{"formula": "reaction Al(C2H5)3Cl* + ZrCpCl2* → Zr(C2H5)CpCl2* + Al(C2H5)2Cl* on Al-terminated D023-ZrAl3(110)", "xc": "RPBE//rev-vdW-DF2", "remark": "further bonds break past the saddle", "activation energy relative to the separately adsorbed reactants [eV]": 1.89}
{"formula": "interstitial O in amorphous InGaZnO4 (cooled at 270 K/ps)", "case": "at a site where it rests at charge 0 as a peroxide ion, with O bonded to Ga at 1.98 Å, Ga at 2.12 Å, and O bonded to In at 2.09 Å, In at 2.22 Å", "xc": "HSE06 (relaxed in HSE06)", "remark": "a learned potential made the glass; not checked against measurements, and a related check on crystals missed; one site in one model; includes a lasting rearrangement of the glass; a lower form of another sort isn't counted", "effective electron correlation energy (U) [eV]": -1.14}